TiTeSe$_{2}$ (Pm, No. 6) by LDA (remark: doubtful: it includes the strain energy of another functional's geometry) => ΔE$_{mix}$ vs. P21/m TiSe$_{3}$ and P21/m TiTe$_{3}$ -1.820 meV per atom